First-principles data

Q: What does HSE06-D3(BJ)//r²SCAN+rVV10 give for the reaction Ge-H* + ZnEt2 → Ge-ZnEt* + C2H6 (ligand exchange on a hydrogen-ended surface) on Ge(111) saturated with one H on every outermost Ge atom (lateral cell area of 1.25 nm²) (remark: not checked against measurements)?
A: The activation barrier (from the adsorbed state) is 1.10 eV, the transition-state energy (relative to the separated reactants) is 0.56 eV, the reverse barrier (from the adsorbed products) is 2.19 eV and the overall barrier (largest rise from any state to a later one, desorption included) is 1.10 eV.

Task: estimate the RPBE//r²SCAN+rVV10 result for the reaction GeH4(g) → GeH3* + H* (dissociative adsorption; GeH3 goes to the N atom and H to the Al atom) at two bonded surface atoms (bare Al and bare N) on clean AlN (10-10) facet (lateral cell area of 1.23 nm²) (remark: r2SCAN+rVV10 missed its lab check on barriers).
Answer: activation barrier (from the adsorbed state) 0.35 eV, transition-state energy (relative to the separated reactants) 0.31 eV and reverse barrier 1.56 eV